Simulation summary

Compound  System  Theory  Remark  Binding energy (positive if bound) relative to interstitial H 6.6 Å into the Si0.75Ge0.25 (Fermi level at the VBM of Si0.75Ge0.25) [eV]  Binding energy (positive if bound) relative to interstitial H 6.6 Å into the Si0.75Ge0.25 (Fermi level at mid-gap of Si0.75Ge0.25) [eV]  Binding energy (positive if bound) relative to interstitial H 6.6 Å into the Si0.75Ge0.25 (Fermi level at the CBM of Si0.75Ge0.25) [eV]
B on Si's site with added H near the interface of HfO2/SiO2 on Si0.75Ge0.25(001) strained to Si  Si$_{0.75}$Ge$_{0.25}$ side, 3.1 Å from interface 1, i.e. the upper (001) face of Si$_{0.75}$Ge$_{0.25}$ meeting SiO$_2$  r²SCAN  one site in one model; not checked against measurements  0.97  0.97  0.42